Computed values

Q: What does PBEsol on HSE06 geometries give for Cu(Si) in Si (charge +1, spin 1, about C3v symmetry, nucleus: Si with 4 Si at 2.35 to 2.36 Å, 3.85 Å from the atom with the most spin, mean of 6 alike) (remark: the ground state is unsure)?
A: The spin-up minus spin-down electron count in the atom's Voronoi cell is 0.036 electrons.